First-principles data

Task: estimate the PBEsol result for SrAgSCl (P4/nmm, No. 129) (-1.2% uniaxial strain along [001]).
Answer: volume 21.9 Å³/atom

Q: What does MGGAC give for wurtz-stannite ZnAg2SiS4?
A: The computed smallest direct gap is 2.342 eV.
In the lab, ZnAg2SiS4 (Pc) shows an optical gap of 3.28 eV.

Task: estimate the EAM (force field) result for Pt2Fe7 (P-31m, No. 162).
Answer: lowest optical phonon at the zone centre (negative if imaginary) 67.94 cm⁻¹

Task: estimate the revTPSS result for Mg3Zn2O5 (R-3m).
Answer: electron effective mass 0.28 m_e

Task: estimate the HSE06 result for Ca2AuP (Fm-3m, No. 225).
Answer: computed band gap 0.64 eV

Task: estimate the PBEsol result for ErNbAl4 (F-43m, No. 216).
Answer: largest spin moment on one atom 2.639 μB

Q: What does r²SCAN+D3(BJ) give for γ-indium monoselenide (R3m, No. 160)?
A: The lattice constant a is 4.023 Å, the lattice constant c is 25.30 Å, the density is 5.443 g/cm³, the mean distance to the nearest neighbour is 2.645 Å, the shortest distance from In to its first shell of neighbours is 2.644 Å and the longest distance from In to its first shell of neighbours is 2.787 Å.
In the lab, it shows a = 4 Å (rhombohedral, X-ray diffraction) and a density of 5.59 g/cm³ (rhombohedral).

Q: What does HSE06 give for Mg2Hf2AsP3 (Pm) (at 6 GPa)?
A: The computed band gap is 0.00 eV.